We ran HSE06 on r²SCAN geometries on a metal with a share of the trapped electrons at an O vacancy holding one H (charge -1; with two electrons trapped on metals) in a-InGaZnO (In:Ga:Zn = 3:1:1) (remark: such values missed their lab check, which had only other elements; a learned potential made the glass; most sites may ionize in a larger cell; some sites include a lasting rearrangement of the glass; most sites are probably less stable than at charge +1) and found that its size of the quadrupole coupling C_Q of ¹¹⁵In (mean over 33 sites where that is In) is 286 MHz, its size of the quadrupole coupling C_Q of ¹¹⁵In (lowest of 33 sites where that is In) is 63 MHz, its size of the quadrupole coupling C_Q of ¹¹⁵In (highest of 33 sites where that is In) is 539 MHz, its scatter (1σ) of the size of the quadrupole coupling C_Q of ¹¹⁵In (over 33 sites where that is In) is 93 MHz, its size of the quadrupole coupling C_Q of ¹¹⁵In (mean over the 7 sites where it's bonded to 3 O) is 302 MHz and its size of the quadrupole coupling C_Q of ¹¹⁵In (mean over the 21 sites where it's bonded to 4 O) is 291 MHz. When Al on Si's site in ZrSiO4 in I41/amd (charge +1, spin 1, about C2 symmetry, nucleus: O with 1 Al at 1.79 Å and 2 Zr at 2.23 to 2.38 Å, with the most spin, mean of 2 alike) is calculated with hybrid DFT (HSE06) (remark: a lower, rearranged state exists), the principal ¹⁷O hyperfine value (smallest in size) is 37.5 MHz, the principal ¹⁷O hyperfine value (middle in size) is 39.7 MHz, the principal ¹⁷O hyperfine value (largest in size) is -148 MHz and the core-polarization part of the isotropic ¹⁷O hyperfine coupling is 53.2 MHz. When an O atom (bonded to 2 In and 1 Ga; 3.63 Å from the defect) at an O vacancy holding two H (charge 0; as two H on metals; the missing O was bonded to 3 In and 1 Ga; nearest metals Ga at 2.1 Å, In at 2.2 Å, In at 2.2 Å, In at 2.3 Å and In at 3.6 Å) in amorphous InGaO_x (In/Ga = 3/1) is calculated with DFT (r2SCAN) (remark: not checked against measurements; a learned potential made the glass; with the core hole its sign may differ), the initial-state O 1s binding-energy shift (relative to its element's mean in the defect-free film) is -0.11 eV and the initial-state O 1s binding-energy shift (relative to the same atom without the defect) is 0.00 eV. We ran harmonic transition-state theory on optB88-vdW//rev-vdW-DF2 on the reaction MoCp2Cl2* → MoCp2Cl* + Cl* on Mo(110) (remark: the same calculation in rev-vdW-DF2 missed its lab check on barriers; an adsorbate's ring lies on the surface, and has nearly left its metal; it probably has a faster way to split; further bonds break past the saddle) and found that its log10 of the backward rate constant in s⁻¹ (300 °C, per site at unit coverages) is -16.6. When gaseous Nb(O)H(OiPr)2⁻ (doublet, anion of: hydridodiisopropoxooxoniobium) is calculated with ωB97X-D3(BJ), the shortest Nb-O distance (center to ligand) is 1.734 Å, the longest Nb-O distance (center to ligand) is 2.010 Å, the Nb-H distance (center to ligand) is 1.826 Å, the smallest H-Nb-O angle is 94 degrees, the largest H-Nb-O angle is 112 degrees and the smallest O-Nb-O angle is 109 degrees. When aluminum- and titanium-doped Pca2_1 Hf$_{0.5}$Zr$_{0.5}$O$_{2}$ with the two dopants on 6.25% and 3.12% of the cation sites respectively and 1.56% of the O sites vacant for charge compensation (stress-free, one quasi-random Zr15Hf14Al2TiO63 cell, lowest unconstrained path found for polarization reversal in 32 formula units) is calculated with DFT (LDA) (remark: not checked against measurements), the switching barrier is 26.2 meV per formula unit. We ran DD-PBE0 on HSE06 geometries on the Mn$_{Ga}$–Sc$_{Ga}$ pair in GaN (charge 0, spin 2, about Cs symmetry, nucleus: Ga with 4 N at 1.94 to 1.95 Å, 3.13 Å from the atom with the most spin, mean of 2 alike) and found that its quadrupole coupling eQVzz/h of ⁶⁹Ga is -2.56 MHz and its net spin on the atom (in its Voronoi cell) is 0.010 electrons. When a Zn atom (bonded to 4 O; to 5 O without the defect; 2.71 Å from the defect) at an O vacancy holding one H (charge +1; as H on metal; the missing O was bonded to 2 Ga and 1 Zn; nearest metals Ga at 1.7 Å, Ga at 2.2 Å, Zn at 2.7 Å, Ga at 2.9 Å and Ga at 3.5 Å) in a-InGaZnO (In:Ga:Zn = 1:4:1) is calculated with DFT (r2SCAN) (remark: not checked against measurements; a learned potential made the glass; without the cell's charged background, about 0.2 eV higher per unit of positive charge; with the core hole its sign may differ), the initial-state Zn 1s binding-energy shift (relative to its element's mean in the defect-free film) is 0.60 eV and the initial-state Zn 1s binding-energy shift (relative to the same atom without the defect) is 0.91 eV. We ran DFT (r2SCAN) on a Zn atom (bonded to 4 O; 2.31 Å from the defect) at interstitial H (charge +1; as a hydroxyl; nearest metals Zn at 2.3 Å, Zn at 2.3 Å, Zn at 2.6 Å, Zn at 2.9 Å and In at 3.0 Å) in amorphous InZnO_x (In/Zn = 1/1) (remark: not checked against measurements; a learned potential made the glass; without the cell's charged background, about 0.2 eV higher per unit of positive charge; with the core hole its sign may differ) and found that its initial-state Zn 1s binding-energy shift (relative to its element's mean in the defect-free film) is 0.26 eV and its initial-state Zn 1s binding-energy shift (relative to the same atom without the defect) is 0.23 eV. We ran HISS + one-dimensional multiphonon theory with HSE06 coupling on Os on In's site in bixbyite In2O3 in Ia-3 (on the In site with 6 O neighbours at a mean 2.18 Å, net spin 2 μB at charge +3 and 3 μB at charge +2, in a metastable form at charge +3) (remark: the carrier changes its orbital on the way; other routes probably dominate; such values missed their lab check badly, and real capture can be far faster) and found that its direct multiphonon capture cross-section at 300 K (electron capture at charge +3) is 1e-23 cm². We ran PBEsol ΔSCF on r²SCAN+rVV10 geometries on a surface Co atom (bonded to H and 9 Co, and to O of the adsorbate; 0.1 Å above the adsorbate-free surface's top heavy atom) beside the adsorbed product of the step OH* → O* + H* (earlier: OH is adsorbed alone) on bare Co(0001) surface (coverage 1.19 per nm²) (remark: its calibration, in a metal, may not carry over; the product may have lower forms; about the mean of a spin-split line) and found that its core-level Co 2p3/2 binding energy (from the Fermi level, calibrated to one measured line) is 778.30 eV. When the etch step *RuO + *O → RuO2(g) (the Ru is an adatom, and takes O from the terrace) on Ru(10-10) with 9.8 O per nm² on its terrace (0.92 nm² cell) is calculated with r²SCAN+rVV10 (remark: r2SCAN+rVV10's magnetism here may be an artefact), the Ru-O distance at the transition state (a bond that the reaction forms) is 2.08 Å, the Ru-O distance at the transition state (a bond that the reaction breaks, shorter of two) is 2.05 Å, the Ru-O distance at the transition state (a bond that the reaction breaks, longer of two) is 2.28 Å and the lower bound on the transition state's imaginary frequency is 166 cm-1. When a recoiling In atom in InGaAs2 (CuAu-ordered zinc blende structure, bonded to 4 As, 144-atom cell at 0 K, kicked along [1 0.68 -0.52], 62° from pointing at a bonded neighbour, on a line that passes 1.3 Å from the As atom 4.7 Å ahead, one trajectory after a recoil of 10.9 eV) is calculated with r²SCAN molecular dynamics, the potential energy over the perfect crystal's (at 7.84 fs) is 0.36 eV, the potential energy over the perfect crystal's (at 10.51 fs) is 0.58 eV, the potential energy over the perfect crystal's (at 15.95 fs) is 1.08 eV, the potential energy over the perfect crystal's (at 24.42 fs) is 1.78 eV, the potential energy over the perfect crystal's (at 33.28 fs) is 2.36 eV and the potential energy over the perfect crystal's (at 49.07 fs) is 3.53 eV. We ran DFT (r2SCAN) on C diffusion along the coincidence interface of Ru(0001) with N-terminated WC-type TaN(0001) (matched at 16:13 surface cells, rotated by 13.9°, TaN strained by 2.2% and 2.2%) (remark: this method missed its lab check; an idealized interface) and found that its energy of the substitutional C above the most stable state of C there is 0.47 eV and its energy of the interstitial C above the most stable state of C there is 0.00 eV. When SiHCl$_{3}$* → SiHCl$_{2}$* + Cl* on Rh(100) is calculated with harmonic transition-state theory on RPBE//rev-vdW-DF2 (remark: it probably has a faster way to split; further bonds break past the saddle; the reactant is unbound in this method, so this means little), the log10 of the forward rate constant in s⁻¹ (200 °C) is 9.9, the log10 of the forward rate constant in s⁻¹ (300 °C) is 10.3 and the log10 of the forward rate constant in s⁻¹ (400 °C) is 10.6. When Nb$_{Ga}$ in GaP (charge +1, spin 1/2, about D2d symmetry, nucleus: P with 4 Ga at 2.35 to 2.37 Å, 5.94 Å from the atom with the most spin, mean of 4 alike) is calculated with hybrid DFT (HSE06) (remark: the isotropic part lacks core polarization), the isotropic ³¹P hyperfine coupling a is -1.36 MHz and the axial ³¹P hyperfine coupling b (A∥ = a + 2b) is -0.69 MHz.